Simulation summary

- α-quartz GeO2 in P3121: r2SCAN electron effective mass mn* (density of states) 0.42 m₀, Nc at 300 K 6.8e+18 cm⁻³, energy difference between the first and second conduction bands 3.89 eV, mh 8.1 m₀, hole DOS effective mass 24 m₀, effective density of states in the valence band at 300 K 3e+21 cm⁻³
- Cs2AgPmI6 in P-3m1: r2SCAN+rVV10 electron effective mass mn* (density of states) 1.6 m₀, Nc at 300 K 5.1e+19 cm⁻³, energy difference between the first and second conduction bands 0.33 eV, mh 1.7 m₀, hole DOS effective mass 6.9 m₀, effective density of states in the valence band at 300 K 4.6e+20 cm⁻³
- CdPbRb2Br6 in Fm-3m, no. 225: r2SCAN+rVV10 electron effective mass mn* (density of states) 0.70 m₀, Nc at 300 K 1.5e+19 cm⁻³, energy difference between the first and second conduction bands 2.56 eV, mh 0.56 m₀, hole DOS effective mass 1.6 m₀, effective density of states in the valence band at 300 K 5.2e+19 cm⁻³
- VRb2Cl4 in I4/mmm, no. 139: r2SCAN+U+rVV10 electron effective mass mn* (density of states) 2.9 m₀, Nc at 300 K 1.2e+20 cm⁻³, ΔE to next CB (same spin) 0.22 eV, mh 7.9 m₀, hole DOS effective mass 9.0 m₀, effective density of states in the valence band at 300 K 6.8e+20 cm⁻³
- CoV(PO4)2 in P21/m: r2SCAN+U electron effective mass mn* (density of states) 9.5 m₀, Nc at 300 K 7.4e+20 cm⁻³, ΔE to next CB (same spin) 0.25 eV, mh 4.3 m₀, hole DOS effective mass 4.2 m₀, effective density of states in the valence band at 300 K 2.1e+20 cm⁻³
- Be4K10O9 in P-1, no. 2: r2SCAN electron effective mass mn* (density of states) 0.47 m₀, Nc at 300 K 8.2e+18 cm⁻³, energy difference between the first and second conduction bands 1.86 eV, mh 21 m₀, hole DOS effective mass 12 m₀, effective density of states in the valence band at 300 K 1.1e+21 cm⁻³
- WSI in F-43m, no. 216: r2SCAN electron effective mass mn* (density of states) 1.5 m₀, Nc at 300 K 4.8e+19 cm⁻³, energy difference between the first and second conduction bands 0.58 eV, mh 13 m₀, hole DOS effective mass 19 m₀, effective density of states in the valence band at 300 K 2.1e+21 cm⁻³
- Ba2AlSbO6 in Fm-3m: r2SCAN electron effective mass mn* (density of states) 0.28 m₀, Nc at 300 K 3.7e+18 cm⁻³, energy difference between the first and second conduction bands 3.45 eV, mh 1.8 m₀, hole DOS effective mass 6.2 m₀, effective density of states in the valence band at 300 K 3.9e+20 cm⁻³
- Tl2BiAuCl6 in P1: r2SCAN+rVV10 electron effective mass mn* (density of states) 0.76 m₀, Nc at 300 K 1.7e+19 cm⁻³, energy difference between the first and second conduction bands 1.04 eV, mh 1.0 m₀, hole DOS effective mass 1.8 m₀, effective density of states in the valence band at 300 K 6e+19 cm⁻³
- Mn2Ba3Ge4O14 in C2, no. 5: r2SCAN+U electron effective mass mn* (density of states) 1.7 m₀, Nc at 300 K 5.8e+19 cm⁻³, ΔE to next CB (same spin) 0.71 eV, opposite-spin CB edge relative to the overall CB minimum 1.15 eV, mh 5.8 m₀, hole DOS effective mass 8.1 m₀
- CeYBr5 in P21/m: r2SCAN+rVV10 electron effective mass mn* (density of states) 8.4 m₀, Nc at 300 K 6.2e+20 cm⁻³, ΔE to next CB (same spin) 0.01 eV, opposite-spin CB edge relative to the overall CB minimum 0.15 eV, mh 5.3 m₀, hole DOS effective mass 5.3 m₀
- CuHPO3·2H2O in P2_12_12_1, no. 19: r2SCAN electron effective mass mn* (density of states) 12 m₀, Nc at 300 K 9.8e+20 cm⁻³, ΔE to next CB (same spin) 0.00 eV, mh 9.4 m₀, hole DOS effective mass 13 m₀, effective density of states in the valence band at 300 K 1.2e+21 cm⁻³
- BaN in C2/m, no. 12: r2SCAN+rVV10 electron effective mass mn* (density of states) 2.9 m₀, Nc at 300 K 1.2e+20 cm⁻³, ΔE to next CB (same spin) 0.23 eV, mh 3.6 m₀, hole DOS effective mass 4.8 m₀, effective density of states in the valence band at 300 K 2.7e+20 cm⁻³
- SrCaHgP2 in Cmc21: r2SCAN+rVV10 electron effective mass mn* (density of states) 0.20 m₀, Nc at 300 K 2.2e+18 cm⁻³, energy difference between the first and second conduction bands 0.38 eV, mh 0.32 m₀, hole DOS effective mass 0.39 m₀, effective density of states in the valence band at 300 K 6.2e+18 cm⁻³
- C11H9ClN4O4 in P-1: r2SCAN+rVV10 electron effective mass mn* (density of states) 11 m₀, Nc at 300 K 8.9e+20 cm⁻³, energy difference between the first and second conduction bands 0.01 eV, mh 13 m₀, hole DOS effective mass 11 m₀, effective density of states in the valence band at 300 K 9.5e+20 cm⁻³
- TlVAsI6 in P312: r2SCAN+U+rVV10 electron effective mass mn* (density of states) 3.1 m₀, Nc at 300 K 1.4e+20 cm⁻³, ΔE to next CB (same spin) 0.00 eV, mh 6.8 m₀, hole DOS effective mass 7.2 m₀, effective density of states in the valence band at 300 K 4.9e+20 cm⁻³
- Hf3Sr2S8 in C2/m, no. 12: r2SCAN+rVV10 electron effective mass mn* (density of states) 1.8 m₀, Nc at 300 K 6e+19 cm⁻³, energy difference between the first and second conduction bands 0.05 eV, mh 1.8 m₀, hole DOS effective mass 5.0 m₀, effective density of states in the valence band at 300 K 2.8e+20 cm⁻³
- YPdF7 in P21/c: r2SCAN electron effective mass mn* (density of states) 10 m₀, Nc at 300 K 8.1e+20 cm⁻³, energy difference between the first and second conduction bands 0.00 eV, mh 6.5 m₀, hole DOS effective mass 12 m₀, effective density of states in the valence band at 300 K 9.9e+20 cm⁻³
- TiCr2Ag2S6 in P-31m, no. 162: r2SCAN electron effective mass mn* (density of states) 4.5 m₀, Nc at 300 K 2.4e+20 cm⁻³, ΔE to next CB (same spin) 0.00 eV, mh 0.46 m₀, hole DOS effective mass 1.2 m₀, effective density of states in the valence band at 300 K 3.3e+19 cm⁻³
- TbNaCs2Br6 elpasolite: r2SCAN+rVV10 electron effective mass mn* (density of states) 3.7 m₀, Nc at 300 K 1.8e+20 cm⁻³, energy difference between the first and second conduction bands 0.00 eV, mh 1.8 m₀, hole DOS effective mass 7.0 m₀, effective density of states in the valence band at 300 K 4.6e+20 cm⁻³
- Ta2Fe4O9 in Cc, no. 9: r2SCAN+U electron effective mass mn* (density of states) 4.4 m₀, Nc at 300 K 2.3e+20 cm⁻³, ΔE to next CB (same spin) 0.00 eV, opposite-spin CB edge relative to the overall CB minimum 0.01 eV, mh 24 m₀, hole DOS effective mass 13 m₀
- FrBiF6 in R-3: r2SCAN electron effective mass mn* (density of states) 1.2 m₀, Nc at 300 K 3.2e+19 cm⁻³, mh 7.8 m₀, hole DOS effective mass 16 m₀, effective density of states in the valence band at 300 K 1.6e+21 cm⁻³, energy offset between the first and second valence bands 0.00 eV
- Al2Mg2CaN4 in Cm, no. 8: r2SCAN electron effective mass mn* (density of states) 0.33 m₀, Nc at 300 K 4.7e+18 cm⁻³, energy difference between the first and second conduction bands 1.32 eV, mh 1.2 m₀, hole DOS effective mass 2.0 m₀, effective density of states in the valence band at 300 K 7.3e+19 cm⁻³
- USr2K3S6 in C2/m, no. 12: r2SCAN+rVV10 electron effective mass mn* (density of states) 7.7 m₀, Nc at 300 K 5.4e+20 cm⁻³, ΔE to next CB (same spin) 0.00 eV, opposite-spin CB edge relative to the overall CB minimum 0.43 eV, hole DOS effective mass 22 m₀, effective density of states in the valence band at 300 K 2.5e+21 cm⁻³
- Au3TaPo4 in P-43m, no. 215: r2SCAN+rVV10 electron effective mass mn* (density of states) 0.18 m₀, Nc at 300 K 2e+18 cm⁻³, energy difference between the first and second conduction bands 0.80 eV, mh 0.42 m₀, hole DOS effective mass 0.79 m₀, effective density of states in the valence band at 300 K 1.8e+19 cm⁻³
- SnNiF6 in C2/m, no. 12: r2SCAN+U electron effective mass mn* (density of states) 0.59 m₀, Nc at 300 K 1.1e+19 cm⁻³, ΔE to next CB (same spin) 0.56 eV, mh 18 m₀, hole DOS effective mass 14 m₀, effective density of states in the valence band at 300 K 1.3e+21 cm⁻³
- VNpCa2O6 in P2_1/c, no. 14: r2SCAN electron effective mass mn* (density of states) 1.7 m₀, Nc at 300 K 5.4e+19 cm⁻³, ΔE to next CB (same spin) 0.19 eV, opposite-spin CB edge relative to the overall CB minimum 0.69 eV, mh 2.9 m₀, hole DOS effective mass 4.6 m₀
- IrKRb2F6 in C2/m, no. 12: r2SCAN electron effective mass mn* (density of states) 6.7 m₀, Nc at 300 K 4.3e+20 cm⁻³, energy difference between the first and second conduction bands 0.06 eV, mh 36 m₀, hole DOS effective mass 43 m₀, effective density of states in the valence band at 300 K 7.1e+21 cm⁻³
- AgAcO2 in P6_3/mmc, no. 194: r2SCAN electron effective mass mn* (density of states) 0.64 m₀, Nc at 300 K 1.3e+19 cm⁻³, energy difference between the first and second conduction bands 0.76 eV, mh 1.9 m₀, hole DOS effective mass 4.2 m₀, effective density of states in the valence band at 300 K 2.2e+20 cm⁻³
- NpAgNa2O6 in C2/m, no. 12: r2SCAN (remark: Its Ag is formally divalent, but has no moment here. Opposed spins weren't tried, and may lie lower and have a far wider gap, so this state and its values may be false) electron effective mass mn* (density of states) 2.7 m₀, Nc at 300 K 1.1e+20 cm⁻³, energy difference between the first and second conduction bands 0.38 eV, mh 2.6 m₀, hole DOS effective mass 4.9 m₀, effective density of states in the valence band at 300 K 2.7e+20 cm⁻³
- CoBaBr4 in I4_1/amd, no. 141: r2SCAN+U+rVV10 electron effective mass mn* (density of states) 13 m₀, Nc at 300 K 1.2e+21 cm⁻³, ΔE to next CB (same spin) 0.00 eV, mh 12 m₀, hole DOS effective mass 8.0 m₀, effective density of states in the valence band at 300 K 5.7e+20 cm⁻³
- KCa2BiCl8 in P2/m: r2SCAN+rVV10 electron effective mass mn* (density of states) 3.2 m₀, Nc at 300 K 1.4e+20 cm⁻³, energy difference between the first and second conduction bands 0.34 eV, mh 2.3 m₀, hole DOS effective mass 5.4 m₀, effective density of states in the valence band at 300 K 3.1e+20 cm⁻³